Computed values

We ran HSE on the NaSr3SbO6 (01-12) surface (space group R-3c) (terminated by a half layer of NaSr over O, from the bulk band edges) and found that its IP is 3.95 eV.

When the Li_{i} defect in scheelite-type calcium selenate is calculated with r2SCAN with HSE06 band edges (remark: further charges may be stable), the unpaired-electron count n_unp at a net charge of +1 is 0.00 and the unpaired-electron count n_unp at a net charge of 0 is 1.